Computed values

cesium-I, (110) facet, outermost layer a half layer of Cs, subsurface Cs
functional: r2SCAN
surface energy: 0.1 J m⁻²

Au₄Cr (space group I4/m), (121) facet, outermost layer Au4Cr, subsurface Au4Cr
functional: r2SCAN
E_vac − EF: 5.0 eV

BiSbTe₃ (space group R3m)
functional: r²SCAN+rVV10
layer height h from lowest to highest nucleus: 7.47 angstrom
layer strain upon isolation from the bulk: -0.5 %
basal spacing of the crystal: 10.42 angstrom
closest interlayer contact distance: 3.90 angstrom

Ge₃Nd₂Zn₆ (space group P6̄2m), (0001) facet, outermost layer Zn₃Ge₃, subsurface Nd₂Zn₃ and, on the other side, outermost layer Nd₂Zn₃, subsurface Zn₃Ge₃
functional: r2SCAN
average surface energy: 1.29 J m⁻²
azimuthally averaged mean surface stress (tensile > 0): 1.6 N/m

baddeleyite-type hafnium oxide, Lu incorporated on the Hf sublattice next to an O vacancy defect
functional: PBE0
trap level Et − Ev (0/+): 4.28 eV
trap level Et − Ev (-/0): 4.90 eV
trap level Et − Ev (2-/-): 5.99 eV

Cd(CH₄N₂S)₂(SCN)₂·2H₂O (space group P1̄), S on the O site, in equilibrium with the host's decomposition products
functional: r²SCAN+rVV10 with HSE06 band edges
remark: further charges may be stable
E_form at the VBM (q = 0): 0.55 eV

ordered AlSb₀.₅As₀.₅ (space group P4̄m2), Vac_Al migration, ion charge: 3, path: the easiest
functional: HSE06 on a learned potential's paths
activation barrier for hopping: 1.29 eV

chalcopyrite magnesium silicon arsenide (space group I4̄2d), Ni incorporated on the Mg sublattice
functional: r²SCAN with HSE06 band edges
emission FWHM at 300 K for hole capture in charge state -1: 0.24 eV